Simulation summary

Q: What does DFT-HSE06 give for Na2TiO2F (C2/m)?
A: The theoretical band gap is 2.38 eV.